| Crystal | Space group | Theory | E_f [eV atom⁻¹] |
|---|---|---|---|
| LuScPdB3C3Bi | R3 | r²SCAN | -0.47 |
| 2H-NbLiSe2 | - | r2SCAN+rVV10 | -1.25 |
| Au4Nb | I4/mmm, tetragonal | r²SCAN | -0.10 |
| SrBi3 | C2/m | r²SCAN | -0.41 |
| Be7ZnCd2Te10 | C2, monoclinic | r2SCAN+rVV10 | -0.45 |
| HfNiO3 | R-3, rhombohedral | r2SCAN+U | -2.72 |
| Pb8InCs5 | R-3m, rhombohedral | r2SCAN+rVV10 | -0.34 |
| V3Fe2NaO8 | P43212, tetragonal | r2SCAN+U | -2.18 |
| VNb3O8 | P-4m2, tetragonal | r²SCAN | -2.74 |
| CuPd4H2 | C2/m, monoclinic | r²SCAN | -0.06 |
| Re2TlKO8 | Pmn21, orthorhombic | r²SCAN | -1.84 |
| Be2Cu3Y | P6/mmm, hexagonal | r²SCAN | -0.19 |